Computed values

Formula, Symmetry, Case, Method, Remark, Result
the gas-phase reaction GaMe2(NHEt) → GaMe2(NH2) + C2H4, -, -, ωB97M(2)//PBE0-D3(BJ), not checked against measurements, ΔrH(298 K) 67.4 kJ/mol
zinc-doped tetragonal Hf0.5Zr0.5O2 (space group P42/nmc) with Zn on 3.12% of its cation sites and compensating vacancies on 1.56% of its O sites, -, "film constrained in plane to the (001) net of the polar phase, biaxially strained by +2%, own lowest-energy orientation, alloy modeled by one Zr16Hf15ZnO63 SQS", r²SCAN+rVV10, "the tetragonal cell is distorted, and is tetragonal only on average", effective coordination number of O 3.0; mean interatomic distance from O to its bonded neighbors 2.127 Å
the reaction Al(CH3)2Cl2* + Ti(CH3)Cl2* → Ti(CH3)2Cl2* + Al(CH3)Cl2* on Al-terminated Al3Ti(110), -, -, optB88-vdW//rev-vdW-DF2, "the same calculation in rev-vdW-DF2 missed its lab check; close to its periodic image, so may depend on the cell's size; only an estimate, as no saddle converged", E_act vs. separately adsorbed reactants 0.73 eV
amorphous MoN with one added Ag atom, -, "relaxed from the largest voids, site-averaged", PBEsol on r²SCAN geometries, not checked against measurements; a learned potential made the glass, E_sol (ref. bulk Ag) 1.90 eV
amorphous SiO2 film surface with an areal OH density of 4.1/nm², -, "reaction O-H* + Hf(NEtMe)4 → O-Hf(NEtMe)3* + HNEtMe (Hf(NEtMe)4 = tetrakis(ethylmethylamido)hafnium) at a full inhibitor layer of trimethoxy(propyl)silane (bound by Si(nPr)(OMe)3 + H* → SiC5H13O2* + CH4O; 2.8 per nm²), less one molecule per cell,, 1.45 nm² supercell, gas pressure 10 Pa", transition-state theory on ωB97M-V//r²SCAN+rVV10, "not checked against measurements; from a constrained structure, not a true saddle; one patch of a glass that a learned potential made; the slab has a lower form; with estimated vibrations", log10(k_rev/s⁻¹) at 250 °C 3.3; log10 of the reaction probability at 250 °C -2.2
W in place of one Si atom 1.9 Å below the Si-terminated TaSi2(10-12) surface, -, -, BEEF-vdW on rescaled rev-vdW-DF2 geometries, the same calculation in rev-vdW-DF2 missed its lab check on pure metals, W_Si defect formation energy with chemical potentials from solid W and solid Si 2.06 eV; E_segr from a like site at 4.2 Å depth to this site (negative if exothermic) -0.28 eV
a-InGaZnO4 cooled at a rate of 3 × 10¹² K/s, -, "In atom (neighbours O at 2.09, 2.13, 2.24, 2.26, 2.27 and 2.29 Å; nearest metal Ga at 3.07 Å; 4.62 Å from the defect) at an O vacancy (charge +1; the missing O was bonded to 3 In; nearest metals In at 1.8 Å, In at 2.3 Å, In at 2.4 Å, Ga at 2.9 Å and Ga at 3.5 Å)", LAK on r²SCAN geometries, not checked against measurements; a learned potential made the glass; it may ionize in a larger cell; the isotropic part lacks core polarization; this form is never the stable one in HSE06, isotropic ¹¹⁵In HFCC 119 MHz; smallest-magnitude eigenvalue of the In-115 hyperfine matrix 117 MHz; principal hyperfine parameter Aii of ¹¹⁵In (second largest in magnitude) 117 MHz; ¹¹⁵In hyperfine coupling tensor principal component (largest in magnitude) 123 MHz
Cu(111) (clean surface), -, "reaction aniline → NHPh* + H* (by N-H scission), 0.88 nm² supercell, gas pressure 10 Pa", transition-state theory on optB88-vdW//r²SCAN+rVV10, r2SCAN+rVV10 missed its lab check on sticking probabilities, "Arrhenius activation energy referenced to the adsorbed state at 250 °C 1.32 eV; log10 k_fwd (k_fwd in s⁻¹, adsorbed reactant) at 250 °C -0.2; log10(k_rev/s⁻¹) at 250 °C 5.0; log10 of the reaction probability at 250 °C -9.1"
"O atom transfer from adsorbed OSiO to the Si-terminated C54-TiSi2(111) surface, leaving SiO*", -, -, harmonic transition-state theory on rev-vdW-DF2, this method missed its lab check on barriers; the surface itself rearranges; a lower minimum than the products' lies just after the saddle, "log10(k_rev/s⁻¹) at 300 °C, per site at unit coverages 9.4"
amorphous In-Ga-Zn oxide (In:Ga:Zn = 1:1:2), -, "O atom (bonded to 1 In and 3 Zn; 3.13 Å from the defect) at interstitial H (charge +1; as a hydroxyl; nearest metals Zn at 2.6 Å, In at 2.6 Å, In at 2.8 Å, Zn at 2.8 Å and Ga at 3.0 Å)", DFT-r2SCAN, "not checked against measurements; a learned potential made the glass; without the cell's charged background, about 0.2 eV higher per unit of positive charge; with the core hole its sign may differ", initial-state O 1s core-level binding energy shift relative to the O average in the defect-free film -0.02 eV; initial-state oxygen 1s core-electron binding energy minus that of the same atom without the defect 0.15 eV
the gas-phase dissociative ionization e⁻ + PhCN → C7H4N (SMILES N#Cc1[c]cccc1) + H⁺ + 2 e⁻, -, parent molecule: benzonitrile, CCSD(T)//ωB97X-D3(BJ), -, thermochemical threshold at 0 K 18.47 eV
"otherwise clean GaN(10-10), strained by +3.0% in its plane", -, "reaction NH3(g) + CH3* → NH2* + CH4(g) (exchange with a surface group; the molecule's H atom bonds to the surface group's C atom, and the rest of the molecule stays on the surface) at a surface Ga atom, a neighbouring N bears H, 1.40 nm² cell", r²SCAN+rVV10, -, "Bader net atomic charge on the reacting Ga atom, transition state 1.64 e; Bader net atomic charge on the reacting C atom, transition state -0.41 e; Bader net atomic charge on the reacting N atom, transition state -1.26 e; Bader net atomic charge on the reacting H atom, transition state 0.34 e"
gas-phase dissociative electron attachment e⁻ + GaCl2(OPh) → GaCl(OPh)⁻ + Cl, -, -, r²SCAN-D4//ωB97X-D3(BJ), not checked against measurements, thermochemical threshold at 0 K 1.11 eV
"OH/H-terminated AlN(10-10) (one OH on each top-layer Al, one H on each top-layer N)", -, "Hf atom (in C6H18HfN3; bonded to 3 N, and to 2 O of the surface) of the adsorbed product of the step O-H* + Hf(NMe2)4 → O-Hf(NMe2)3* + HNMe2, coverage 1.08 × 10¹⁴ cm⁻²", r²SCAN ΔSCF on r²SCAN+rVV10 geometries, "its lab check passed, but had no case like this; the surface is metastable, as it has a lower form; its calibration, in a metal, may not carry over; the product may have lower forms; less sure for a transition metal in a compound", "Hf 4f7/2 core ionization energy (relative to the vacuum level of the surface with no adsorbate, calibrated using one experimental peak) 19.72 eV"
m-HfO2, -, "Os atom occupying a Hf lattice site (Os_Hf), total magnetic moment 1 μB for q = +3 and 2 μB for q = +2", HISS, such values missed their lab check, luminescence band width at 0 K for capture of an electron by the defect with charge +3 0.52 eV
amorphous In-Ga-Zn oxide (In:Ga:Zn = 3:1:1), -, "Ga atom (bonded to 5 O at 1.85 to 1.99 Å), defect-free, quenched sample 2", HSE06 on r²SCAN geometries, "such values missed their lab check; a learned potential made the glass; the sign means little, as η is near 1", ⁷¹Ga NMR quadrupolar coupling parameter C_Q 15.0 MHz
surface dissociation step C2H6(ad) → 2 CH3(ad) on molybdenum(321), -, -, rev-vdW-DF2, not checked against measurements, ΔE of reaction with adsorbates at infinite separation -1.05 eV
V_O+2H complex in a-InGaZnO (In:Ga:Zn = 3:2:1), -, "per-site values, averaged", HSE06 (relaxed in HSE06), a learned potential made the glass; not checked against measurements; the RPA puts such levels lower in energy, "trap depth Ec − Et (+2/0) -0.70 eV; trap depth below EC of the (+2/0) level, after any downhill migration hop in each charge state -0.64 eV"
"a-Si2N2O (NH2: 1.7 nm⁻², OH: 3.4 nm⁻², NH: 3.4 nm⁻²)", -, "reaction N-H* + GeH4 → N-GeH3* + H2, 1.18 nm² supercell, gas pressure 10 Pa", transition-state theory on rev-vdW-DF2//r²SCAN+rVV10, this method missed its lab check on sticking probabilities; its edge-sharing tetrahedra may be unusually reactive; one patch of a glass that a learned potential made; the slab has a lower form; with estimated vibrations, "log10 k_fwd (k_fwd in s⁻¹, adsorbed reactant) at 250 °C -5.2"
amorphous In-Ga-Zn-O (In:Ga:Zn = 2:1:1), -, "O atom (bonded to 1 In, 1 Ga and 1 Zn at 1.81 to 2.06 Å), quenched structure 2, no defects", HSE06 on r²SCAN geometries, such values missed their lab check; a learned potential made the glass, ¹⁷O quadrupole coupling C_Q (eQV_zz/h) 4.28 MHz
reaction of SiHCl3 with H2O2 to form SiHCl2OOH and HCl in the gas phase, -, -, PBE0-D3(BJ)//ωB97X-D3(BJ), the same calculation in ωB97M-V missed its lab check on activation energies, enthalpy barrier at 298 K with respect to the free reactants on the singlet potential energy surface 73.2 kJ/mol
bixbyite In2O3, "Ia-3, cubic", "Si–H complex (Si_In–H_i), most stable configuration of each charge state", DFT-HSE06, not checked against measurements, "minimum principal component of the elastic dipole tensor, charge state +2, Fermi level at the valence band maximum (positive for expansion) -7.9 eV; intermediate principal value of the elastic dipole tensor (positive = expansive) for charge state +2, Fermi level at the VBM -5.4 eV; P_max(q = +2, EF = E_VBM), largest eigenvalue of the elastic dipole tensor (positive = expansion) -0.7 eV"
"tetragonal (P42/nmc) Hf0.5Zr0.5O2 with Sc on 6.25% of the cation sites, compensating vacancies on 1.56% of the O sites and uncompensated vacancies on 3.12% of the O sites", -, "stress-free, one quasi-random Hf15Zr15Sc2O61 cell", r²SCAN+rVV10, this method missed its lab check, ΔE vs. Pca2_1 17.9 meV per formula unit
Σ9 [1-10] (552)/(-1-12) ATGB in fcc Ir, -, -, DFT-PBEsol, not checked against measurements; the cut leaves faces that lie above the crystal's plain ones, ideal work of separation 5.07 J/m2
the reaction CH2OH* → HCHO* + H* on Si-terminated PtSi(011) (axes b < a < c), -, -, optB88-vdW//rev-vdW-DF2, not checked against measurements, ΔE of reaction with adsorbates at infinite separation -0.87 eV
amorphous LaAlO3, -, "reaction La-O + H2O → La-OH + H-O of one molecule with one La-O bond, at one 2.22 Å bond picked for a low transition state and for a low product, with the attacked La bonded to 6 O, and the leaving O to 3 La at angles of 118° and 127° to the bond", r²SCAN on r²SCAN+rVV10 geometries, the same calculation in r2SCAN+rVV10 missed its lab check on reaction energies; a learned potential made the glass; other bonds change too; the search is unsure in glasses with a metal; the molecule falls apart with no barrier; the attacked bond doesn't fully break, "reaction energy ΔE referenced to the isolated molecule and the bare glass, negative if favorable -1.56 eV"
the gas-phase reaction [AlMe2I]2 → 2 AlMe2I, -, -, a collision-limit estimate on r²SCAN-D4//PBE0-D3(BJ), not checked against measurements, "log10 k∞ (s⁻¹), upper bound, 200 °C 7.0; log10 k∞ (s⁻¹), upper bound, 300 °C 9.1; log10 k∞ (s⁻¹), upper bound, 400 °C 10.6"
ZrHfO4, "Pc, monoclinic", "Al–N complex (Al_Hf–N_O), ordered alloy, lowest-energy configuration for each charge state", DFT-HSE06, the supercell may bias an open shell's anisotropy; not checked against measurements, "CTL (+3/+1) referenced to the valence band edge, cell volume changed hydrostatically by -1.5% 2.104 eV; CTL (+3/+1) referenced to the valence band edge, cell volume changed hydrostatically by +1.5% 2.124 eV; Fermi level above EV at which the stable charge state changes between +3 and +1, with -2% biaxial strain in the (001) plane 2.049 eV; Fermi level above EV at which the stable charge state changes between +3 and +1, with +2% biaxial strain in the (001) plane 2.187 eV; thermodynamic transition level ε(+3/+1) relative to the valence band maximum, uniaxial stress along [100] giving -1% strain 2.078 eV; thermodynamic transition level ε(+3/+1) relative to the valence band maximum, uniaxial stress along [100] giving +1% strain 2.140 eV"
HfAl3, "I4/mmm, tetragonal", "Hf on the Al site (Hf_Al), Al sublattice 4d, Strukturbericht D0_22", r²SCAN + dilute-defect thermodynamics, not checked against measurements, effective defect formation energy in the stoichiometric compound at low temperature 1.44 eV
two CsCl-type RuAl(110) electrodes joined by 7.9 H atoms per nm², -, "layers listed bottom to top, close-packed directions aligned", RPBE, the same calculation in r2SCAN missed its lab check; an idealized interface, minimum work of separation 2.85 J/m2
gaseous IrClBr3, -, name: tribromochloroiridium, ωB97X-D3(BJ), a ground state's spin is unsure, Ir-Cl internuclear distance 2.223 Å; shortest Ir–Br bond length (central atom to ligand) 2.317 Å; longest centre–ligand distance r_max(Ir–Br) 2.350 Å; narrowest Br–Ir–Br angle 100 deg; max. bond angle Br-Ir-Br 103 deg; smallest Br–Ir–Cl bond angle 102 deg
Si(001)-2×1 with adsorbed H on all spectator sites, -, "gain peak (mostly the antisymmetric deformation of CH3 bonded to Ge) in the infrared difference spectrum (after less before, reacting groups only, field normal to the surface, 20 cm-1 line width) of the step SiH3CH3(g) → SiH3* + CH3* (at the two atoms of one dimer (bare Ge and bare Ge)), supercell cross-section 2.4 nm²", r²SCAN+rVV10, the product may have lower forms, harmonic wavenumber 1440 cm⁻¹